- nonpolar orthorhombic Pbcn HfO2 co-doped with 6.25% Al on the cation sublattice and 3.12% F on the anion sublattice, zero stress, one Hf30Al2O62F2 special quasirandom structure (SQS): LDA (remark: not checked against measurements) shortest edge of the pseudocubic cell 4.861 Å, middle edge of the pseudocubic cell 5.117 Å, longest edge of the pseudocubic cell 5.609 Å
- amorphous InGaZnO4 (quenching rate = 3 K/ps) with one O atom replaced by F, E_F = E_CBM, chemical potentials from ½F2 and ½O2, O site with bonds of 1.90 Å to Ga, 1.92 and 2.01 Å to Zn and 2.30 Å to In before substitution: r2SCAN (remark: a learned potential made the glass; not checked against measurements; one site in one model; a lower form of another sort isn't counted) formation energy (charge -1) 1.88 eV
- hydroxylated m-ZrO2(-111) slab with 4.5 bridge-bonded OH per nm² of surface, C atom (in C4H10O3P; bonded to 2 H and 2 C; one of 2 alike) of reacted BuPO3H2 (split into C4H10O3P (on Zr) and H (on O)), coverage 0.75 × 10¹⁴ cm⁻²: PBEsol ΔSCF on r²SCAN+rVV10 geometries (remark: its lab check passed, but had no case like this; other products may be lower) core-level C 1s binding energy (from the vacuum level of the adsorbate-free surface, calibrated to one measured line) 289.95 eV
- a-InGaO (In:Ga = 3:1), O atom (bonded to 4 In; 2.70 Å from the defect) at an O vacancy (charge +2; the missing O was bonded to 3 In; nearest metals In at 2.3 Å, In at 2.5 Å, In at 2.6 Å, In at 2.6 Å and Ga at 3.5 Å): HSE06 on r²SCAN geometries (remark: such values missed their lab check; a learned potential made the glass) quadrupole coupling C_Q of ¹⁷O 4.53 MHz